DFT results

According to HSE06 on r2SCAN geometries, an In atom (bonded to 5 O; 3.78 Å from the defect) at an O vacancy holding one H (charge -1; as H on metal; the missing O was bonded to 2 Ga and 1 Zn; nearest metals Zn at 1.4 Å, Ga at 1.4 Å, Ga at 2.0 Å, Zn at 3.4 Å and Zn at 3.7 Å) in amorphous InGaZnO4 (cooled at 3 K/ps) (remark: such values missed their lab check, which had only other elements; a learned potential made the glass; it may ionize in a larger cell; metals trap two of the electrons, and in HSE06 such forms are almost never as stable as charge +1) has a ¹¹⁵In quadrupolar coupling constant C_Q of -145 MHz.